{"compound": "ZrNiGe", "space_group": "Pnma", "method": "DFT-LDA", "electronic density of states near the Fermi level (within about 0.4 eV) [states/eV per atom]": 0.492}
{"compound": "VZnCd2Al3", "space_group": "C2/m", "method": "PBEsol+DMFT", "largest screened d-shell local moment in the paramagnetic phase [μB]": 0.270, "largest instantaneous d-shell moment m_inst [μB]": 2.043, "m*/m_band": 1.197}
{"compound": "CdPb2Sn3Te5Se", "space_group": "Cm", "method": "DFT (r2SCAN)", "formation enthalpy [eV atom⁻¹]": -0.4}
{"compound": "Ag3AuO6", "space_group": "P1", "method": "MACE-MPA-0 (machine-learned potential)", "formation enthalpy [eV atom⁻¹]": -0.1}
{"compound": "C12H4N4S3", "space_group": "Pna2_1", "method": "rVV10", "remark": "doubtful: the cell isn't fully relaxed", "wavenumber of the lowest-lying optical phonon at the Brillouin zone centre (negative if imaginary) [cm⁻¹]": 23.59}
{"compound": "NbMoWSSe5", "space_group": "Cm", "system": "(001) plane strained biaxially by +2.4%", "method": "r²SCAN+D3(BJ)", "a-axis lattice constant [Å]": 17.80, "lattice constant b [Å]": 3.422, "c-axis length [Å]": 6.568, "density [g/cc]": 6.951, "mean NN distance [Å]": 2.510, "distance from selenium to the closest atom in its first coordination shell [Å]": 2.543}
{"compound": "Sr2SOCl2", "space_group": "C2", "method": "rev-vdW-DF2", "volume [Å³ per atom]": 24}
{"compound": "ordered Mg1.5Cd0.5Hf2Pd3", "space_group": "Pm", "method": "MS1", "remark": "doubtful: it includes the strain energy of another functional's geometry", "formation enthalpy [eV atom⁻¹]": -0.6}